Computed values

compound & space group & case & theory & result & measured \\
\hline
RbKBi2F8 & C2/m, #12 & - & PET-MAD-S 1.6 (machine-learned potential) & atomic volume 17.7 Å³/atom & - \\
PbInFeF6 & P3m1, #156 & - & DFT-PBEsol & lowest ω_opt(Γ) (< 0 if imaginary) -67.27 cm^-1 & - \\
epsilon-bismuth oxide & - & +3% (100) biaxial strain & DD-r2SCANH & calculated VBM–CBM gap 4.05 eV & unstrained Bi2O3 (α): band gap 2.85 eV (indirect) \\
NiSnF6 & R-3, #148 & [0001] axis strained uniaxially by -2% & DD-r2SCANH & calculated VBM–CBM gap 8.53 eV & - \\
YHBrI & P6_3mc, #186 & [0001] axis strained uniaxially by +2% & RS-DDH & calculated VBM–CBM gap 4.63 eV & - \\
CaLaAlGaSi2 & C2/m, #12 & - & PET-OMAD-S (machine-learned potential) & Voigt–Reuss–Hill shear modulus 38.71 GPa; Hill-averaged Young's modulus 96.78 GPa; highest zone-center phonon frequency of the computed cell 430.4 cm^-1; CaLaAl2Si2–CaLaGa2Si2 mixing energy (P-3m1 endmembers as reference) -8.342 meV atom⁻¹; Poisson's ratio (Voigt–Reuss–Hill average) 0.250; aggregate compressional wave velocity VP 5.248 km s⁻¹ & - \\
InGaAl2Sb4 & P-4m2 & at 2 GPa & DFT-r2SCAN & a-axis lattice constant 4.377 Å; lattice parameter c 12.38 Å; density ρ 5.082 g/cc; mean nearest-neighbour distance 2.663 Å; shortest Ga nearest-neighbour distance 2.648 Å; maximum first-shell Ga–neighbour separation r_max 2.648 Å & - \\
CoNiSn2 & P-3m1, #164 & - & DFT (LDA) & atomic volume 16.0 Å³/atom & - \\
FrRb3Br4 & Cmmm, #65 & - & PET-MAD-S 1.6 (machine-learned potential) & ΔHf -2.06 eV atom⁻¹ & - \\
IrPb & Cmcm, #63 & - & DFT-PBEsol & mean density of states in a window of roughly ±0.4 eV centred on EF 0.636 states/eV per atom; highest zone-center phonon frequency of the computed cell 170.1 cm^-1 & - \\
TiRhSi & P6_3/mmc, #194 & - & DFT-HSE06 & atomic volume 13.8 Å³/atom & - \\
Cd3Sn & Pm-3m, #221 & - & DFT-HSE06 & ΔHf 0.06 eV atom⁻¹ & - \\
B2 PdIn & - & [111] axis strained uniaxially by +1.5% & DFT-r2SCAN & mean density of states in a window of roughly ±0.2 eV centred on EF 0.313 states/eV per atom; avg. Fermi velocity vF 11.10 10⁵ m/s; strain energy 1.341 meV atom⁻¹; uniaxial stress (+ tensile, − compressive) 2.000 GPa & - \\
PbCd4Se5 & Imm2, #44 & sheared by +3.6% between the [100] and [010] axes & PBEsol+D3(BJ) & calculated minimum direct band gap 1.615 eV & - \\
In2GeTe & I-42d, #122 & -1.6% (001) biaxial strain & vdW-DF-cx & strain energy 2.704 meV atom⁻¹; mean in-plane stress (negative in compression) -0.910 GPa & - \\
RuIr & P4/nmm, #129 & - & DFT-PBEsol & atomic volume 13.7 Å³/atom & - \\